Calculated properties

rhombohedral LaNi₂Mg (R3̄m, No. 166); SevenNet-l3i5 (machine-learned potential) (remark: without LO-TO splitting); highest Γ-point phonon frequency 311 cm^-1
monoclinic Pd₃AgAuSn (Pm, No. 6); OFR2; average volume per atom 16 Å3/atom
rhombohedral CaZnAl₂ (R3̄m, No. 166); PET-OMAD-S (machine-learned potential); second-order elastic constant C44 29.60 GPa; Voigt-Reuss-Hill Poisson ratio ν_VRH 0.236; aggregate compressional wave velocity V_P 5.235 km/s; polycrystalline shear wave velocity 3.077 km/s; θ_D from the mean sound velocity 365.1 K
monoclinic ZrPb₂ (P2₁/m, No. 11); GGA-PBEsol; average volume per atom 25 Å3/atom
orthorhombic ordered Ba₀.₅Sr₀.₅IBr (Pmn2₁, No. 31); GGA-PBEsol; effective mass of electrons 0.50 mₑ
trigonal YAlN₂ (P3m1, No. 156), +3% uniaxial strain along [1-100], other dimensions held; LDA; total energy per atom referenced to zero strain 7.698 meV atom⁻¹; uniaxial stress (tension positive) 5.775 GPa
hexagonal LaNiZn₄ (P6̄m2, No. 187); r²SCAN; DOS within ~0.2 eV of E_F 0.569 states/eV per atom; direction-averaged ω_p 4.566 eV; ħω_p,ab 4.272 eV; c-axis Drude plasma frequency 5.105 eV; direction-averaged ρλ 12.70 10⁻¹⁶ Ω m²; product of resistivity and electron mean free path in the ab plane 13.97 10⁻¹⁶ Ω m²
Mg2CdHg4Te7 (R3m); r²SCAN; lowest Γ-point phonon frequency excluding acoustic modes (imaginary reported as negative) 13.51 cm^-1
tetragonal Ta₃AuZn₂ (P4/mmm, No. 123), on the lattice of Ta3CuZn2; PET-OMat-S (machine-learned potential) (remark: without LO-TO splitting); highest Γ-point phonon frequency 246 cm^-1
hexagonal Hf₃N (P6₃22, No. 182); OFR2; formation energy per atom -1.1 eV atom⁻¹
tetragonal Y₃PtAg₂ (P4/mmm, No. 123); MACE-MPA-0 (machine-learned potential); average volume per atom 23 Å3/atom
LiTiRhSn (F-43m); GGA-PBEsol; K_0 141 GPa
cubic NbPt₃ (Pm3̄m, No. 221); CHGNet 0.3.0 (machine-learned potential) (remark: without LO-TO splitting); highest Γ-point phonon frequency 113 cm^-1
orthorhombic Pd₅PtGe₃ (Amm2, No. 38); r²SCAN; formation energy per atom -0.5 eV atom⁻¹
monoclinic Ca₅MgSSe₅ (Cm, No. 8); GGA-PBEsol (remark: doubtful); effective mass of electrons 0.39 mₑ
tetragonal PtCo₂Pd (P4mm, No. 99); EAM (force field); modulus of rigidity (Hill average) 64.10 GPa; Young's modulus E in the Hill approximation 174.8 GPa; second-order elastic constant C11 322.1 GPa; second-order elastic constant C12 151.9 GPa; second-order elastic constant C13 189.9 GPa; second-order elastic constant C33 226.7 GPa